Computed values

Crystal & Space group & Case & Functional & Remark & Result \\
\hline
Na4ZnPAs & R3m & - & DFT-r2SCAN & - & calculated energy band gap 1.18 eV \\
intermetallic NiAg & R-3m, no. 166 & +1% (11-20) biaxial strain & SevenNet-l3i5 (machine-learned potential) & - & energy difference ΔE with respect to the unstrained lattice 1.829 meV/atom; half-trace of the in-plane stress tensor (compression negative) 1.979 GPa \\
SnGeO4 & - & sheet, -1.6% uniaxial strain along a shortest lattice vector & PET-MAD-S 1.6 (machine-learned potential) & without LO-TO splitting & highest-frequency Γ mode without LO–TO splitting 641 cm^-1 \\
SnSi3C4 & P3m1, no. 156 & +3% (0001) biaxial strain, out-of-plane dimension fixed & DFT-PBE & - & energy difference ΔE with respect to the unstrained lattice 29.74 meV/atom; half-trace of the in-plane stress tensor (compression negative) 12.47 GPa \\
NbWO5 (niobium tungsten oxide) & Amm2, no. 38 & - & PET-OMat-S (machine-learned potential) & - & maximum phonon frequency at Γ (simulation cell) 840.4 cm^-1 \\
TaSbO5 & I4mm & at 2.5 GPa & DFT-PBE & - & effective mass of electrons 0.90 mₑ \\
natisite-type Li2TiGeO5 & - & at p = 10 GPa & rigid-ion Morse (force field) & doubtful: it relaxed to a cell whose proportions differ from the given one's by over 8% & volume 9.8 Å3/atom \\
intermetallic TaW & Amm2, no. 38 & - & DFT-PBE & - & volume 17.1 Å3/atom \\
Al2PAs & R3m, no. 160 & - & DFT (LDA) & - & bulk modulus 81 GPa \\
Si3C2Ge & P3m1, no. 156 & at p = 4 GPa & rev-vdW-DF2 & - & calculated energy band gap 0.00 eV \\
Sn3SSe2 & P-3m1, no. 164 & at p = 3 GPa & DFT-PBEsol & - & volume 24.1 Å3/atom \\
K2CdSiSe4 & I-4, no. 82 & +1.5% [110] uniaxial strain & DFT-PBE & - & calculated energy band gap 1.96 eV \\
Pb2SnTiO6 & Amm2 & - & r2SCAN+rVV10 & - & effective mass of electrons 0.47 mₑ \\
LiTlSn2As4 (lithium thallium tin arsenide) & I-4, no. 82 & at p = 3 GPa & GLLB-SC & - & m_h* (harmonic average over directions) 0.090 mₑ \\
Ti4Si3Ge & P2/m, no. 10 & +1% (001) biaxial strain & PET-OMat-S (machine-learned potential) & - & volume 15.3 Å3/atom \\
BiSb3Se2Te4 & - & sheet, -0.8% uniaxial strain in its plane, at right angles to a shortest lattice vector & DFT-PBEsol & - & electron affinity (EA) 4.35 eV \\